First-principles data

r2SCAN+rVV10 gives Br₅Cs₆ (space group C2/m) an effective electron mass in the a direction of 1.0 m₀, an electron effective mass perpendicular to the ab plane of 1.8 m₀ and an electron effective mass along b of 2.1 m₀.

HSE06 + spin-orbit coupling gives hole carriers in C₂WY (space group Pnma) a thermoelectric power at 300 K and a carrier density of 1e+18 cm⁻³ of 0 μV K⁻¹, a thermoelectric power at 300 K and a carrier density of 1e+19 cm⁻³ of 0 μV K⁻¹, a thermoelectric power at 300 K and a carrier density of 1e+20 cm⁻³ of 0 μV K⁻¹ and a thermoelectric power at 300 K and a carrier density of 1e+21 cm⁻³ of 2 μV K⁻¹.

r2SCAN+rVV10 with HSE06 band edges gives gadolinium replacing titanium in S₂Ti (space group R-3m) (Δμ at the growth limit of lowest defect ΔHf) (remark: further charges may be stable) a midgap formation energy of 1.80 eV.

r2SCAN + spin-orbit coupling predicts that Al₆CoIr₅ (space group Cmmm) has a μ_orb of Co (spins ∥ b) of 0.020 μB and an orbital moment μL of Co for spins parallel to the a axis of 0.021 μB.

r2SCAN + spin-orbit coupling predicts that Fe6GaSi (space group P4/mmm) has an orbital moment μL of Si for spins parallel to the c axis of -0.004 μB and an orbital moment μL of Si for spins parallel to the a axis of -0.003 μB.

r2SCAN+rVV10 with dielectric-dependent hybrid r2SCAN band edges gives F-43m ZnTe(100) grown on F-43m InAs(100), lattice match 3 a valence band discontinuity ΔEv (positive if higher in ZnTe) of 0.02 eV.

r2SCAN + spin-orbit coupling predicts that electrons in ScB2C2 (space group Pbam) (remark: The undoped crystal's own electrons and holes change the coefficient by 10 μV/K or more up to 10²¹ per cm³ at 300 K, up to 10²¹ at 600 K and up to 10²¹ at 900 K, and the second set's often at heavier doping and lower temperature too. Those values hang on the overlap, and on giving electrons and holes the same relaxation time. r2SCAN can close a real gap) has a thermoelectric power at 900 K and a carrier density of 1e+20 cm⁻³ of -6 μV K⁻¹.

r2SCAN with HSE06 band edges predicts that nitrogen replacing oxygen in ringwoodite (Mg₂O₄Si) (Δμ at the growth limit of lowest defect ΔHf) has a formation energy in the 0 charge state with the Fermi level at the valence band maximum of 2.71 eV and a formation energy in the -1 charge state with the Fermi level at the valence band maximum of 6.19 eV.

r2SCAN + spin-orbit coupling gives Br₂Cl₄Cs₂Ru (space group I4/mmm) a magnetocrystalline anisotropy K of 0.77 MJ/m³ and a MCA energy of 1.3 meV per magnetic atom.

r2SCAN + spin-orbit coupling gives CCrGaMn (space group P-6m2) an orbital moment μL of Cr for spins parallel to the c axis of -0.009 μB, an orbital moment μL of Mn for spins parallel to the c axis of 0.010 μB, an orbital moment μL of Cr for spins parallel to the a axis of -0.009 μB and an orbital moment μL of Mn for spins parallel to the a axis of 0.010 μB.

r2SCAN predicts that PdPt₂V (space group P4/mmm) has a main component Vzz of the EFG tensor at Pt of -6.91 ×10²¹ V/m² and a platinum electric field gradient (EFG) asymmetry parameter of 0.33.

r2SCAN with HSE06 band edges gives W on Nb's site in KNb3O8 (space group Cmcm) (site 8f at 0 0.37 0.06, in the growth that favours it most) (remark: further charges may be stable) a formation energy in the +1 charge state with the Fermi level at the valence band maximum of -3.42 eV.

r2SCAN predicts that Ag₄Au₃Sn₂ (space group C2/m) has a tin electric field gradient (EFG) asymmetry parameter of 0.38.

r2SCAN gives Ge₁₃Ir₄Tm₃ (space group Pm-3n) a main component Vzz of the EFG tensor at Ir of 4.36 ×10²¹ V/m², an iridium electric field gradient (EFG) asymmetry parameter of 0.00, an Ir NQCC (absolute value) of 85.9 MHz and a highest nuclear quadrupole resonance frequency of iridium of 43.0 MHz.

r2SCAN gives the 197Au Mössbauer spectrum of Ca3Au2Zn2As4 (space group P-3m1) an Au Mössbauer ΔEQ of 4.87 mm/s, a main component Vzz of the EFG tensor at Au of 45.9 ×10²¹ V/m² and a gold electric field gradient (EFG) asymmetry parameter of 0.00.

r2SCAN+rVV10 gives F-43m CdTe(110)/Fddd BaAu₂P₄(001) an interface dipole potential step ΔV of 1.66 eV.

r2SCAN+U gives CrKO₈S₂ (space group P-3) (T = 300 K) a κ_lat of 2.5 W/(m·K), a monoisotopic lattice thermal conductivity of 2.5 W/(m·K) and a heat-capacity-weighted anharmonic phonon linewidth as a percentage of frequency of 2.8.

r2SCAN + spin-orbit coupling gives Ca₂Ir₂Mn (space group Immm) an orbital moment μL of Ir for spins parallel to the c axis of 0.036 μB, an orbital moment of Mn with magnetisation in the [1 −0.01 0] direction of 0.022 μB and an orbital moment of Ir with magnetisation in the [1 −0.01 0] direction of 0.081 μB.

r2SCAN with HSE06 band edges predicts that europium replacing indium in Ge₂In₆O₉Pt (space group Fm-3m) (Δμ at the growth limit of lowest defect ΔHf) has a formation energy in the +2 charge state with the Fermi level at the valence band maximum of 0.01 eV and a formation energy in the +1 charge state with the Fermi level at the valence band maximum of 0.32 eV.

HSE06 + spin-orbit coupling predicts that AsCuO₃ (space group R-3) (remark: The holes are so heavy that they may hop rather than move in bands, which the calculation assumes) has a S (undoped, τ ∝ 1/DOS, 600 K) of -552 μV K⁻¹ and a S (undoped, τ ∝ 1/DOS, 900 K) of -335 μV K⁻¹.

r2SCAN + spin-orbit coupling predicts that electrons in La5B4N9 (space group Pbcm) has a highest power factor normalised by the relaxation time at 300 K of 10 ×10¹⁰ W/(m K² s), a highest power factor normalised by the relaxation time at 600 K of 20 ×10¹⁰ W/(m K² s) and a highest power factor normalised by the relaxation time at 900 K of 24 ×10¹⁰ W/(m K² s).

r2SCAN with hybrid band edges predicts that the amorphous Dy₀.₇Ta₀.₃O₁.₃₁N₀.₃₃–4H-SiC interface (remark: a learned potential made the glass; this method failed a lab check: barrier for electrons; 4f levels left out) has a conduction band discontinuity ΔEc (positive if higher in Dy₀.₇Ta₀.₃O₁.₃₁N₀.₃₃) of 0.235 eV.

r2SCAN predicts that Ca₈Ga₂Ge (space group C2/m) has a Ge NQCC (absolute value) of 19.8 MHz and a highest nuclear quadrupole resonance frequency of germanium of 3.24 MHz.

r2SCAN with HSE06 band edges gives manganese replacing copper in CuLaSe₂ (space group P2₁/c) (Δμ at the growth limit of lowest defect ΔHf) (remark: further charges may be stable) a formation energy in the +1 charge state with the Fermi level at the valence band maximum of 0.10 eV and a formation energy in the 0 charge state with the Fermi level at the valence band maximum of 1.51 eV.

r2SCAN+U predicts that EuH₆MnNa (space group F-43m) has a Weiss constant θ of -11 K.

r2SCAN predicts that CaGaInPt (space group Cmc2₁) has a main component Vzz of the EFG tensor at Pt of 11.0 ×10²¹ V/m² and a platinum electric field gradient (EFG) asymmetry parameter of 0.88.

r2SCAN+rVV10 gives I4₁md NbAs(001)/F-43m ZnSe(100) (remark: this method failed a lab check: work of separation) a work of separation per unit area of 0.40 J/m2.

LAK gives AuLaSb₂ (space group P4/nmm) a bulk elastic modulus of 60 GPa.

r2SCAN with HSE06 band edges gives carbon replacing nitrogen in Al₁₁NO₁₅ (space group P1) (Δμ at the growth limit of lowest defect ΔHf) a formation energy in the +2 charge state with the Fermi level at the valence band maximum of -0.60 eV.

r2SCAN predicts that C₄CoHgN₄S₄ (space group I-4) has a r.m.s. amplitude of thermal vibration of N along the c-axis at T = 298 K of 0.226 angstrom, an rms thermal displacement of N atoms normal to the c axis at 298 K of 0.192 angstrom, a r.m.s. amplitude of thermal vibration of S along the c-axis at T = 298 K of 0.216 angstrom and an rms thermal displacement of S atoms normal to the c axis at 298 K of 0.193 angstrom.

r2SCAN+rVV10 gives the 197Au Mössbauer spectrum of AuBi₂Sn₃Sr₃ (space group P-62m) an Au Mössbauer ΔEQ of -0.51 mm/s, a main component Vzz of the EFG tensor at Au of -4.84 ×10²¹ V/m² and a gold electric field gradient (EFG) asymmetry parameter of 0.00.

r2SCAN gives the 189Os Mössbauer spectrum of FeO₆OsSr (space group P312) a quadrupolar coupling constant at the Os nucleus of -7.26 mm/s, a main component Vzz of the EFG tensor at Os of -10.2 ×10²¹ V/m² and an osmium electric field gradient (EFG) asymmetry parameter of 0.00.